First-principles data

SbInSe2Te (R3m); DFT-LDA (remark: doubtful: it includes the strain energy of another functional's geometry); formation energy -0.28 eV per atom